With rev-vdW-DF2, we obtain for Mo(CH2CHCH2)4_ads on molybdenum (110) a shortest bond from adsorbate C to surface Mo of 2.18 Å, a shortest bond from adsorbate H to surface Mo of 2.02 Å, a longest Mo-C bond length within the adsorbate of 2.27 Å, a longest C-C bond length within the adsorbate of 1.52 Å and a longest C-H bond length within the adsorbate of 1.18 Å.